Task: estimate the r2SCAN-L result for Au8Ga2Sb (space group C2/m) (remark: doubtful: the k-mesh, or the interpolation on it, may be too coarse).
Answer: density of states within about 0.4 eV of the Fermi level 0.321 states/eV per atom

Task: estimate the r2SCAN+rVV10 result for Ni3GeTe2 (space group P63/mmc).
Answer: density of states within about 0.4 eV of the Fermi level 0.540 states/eV per atom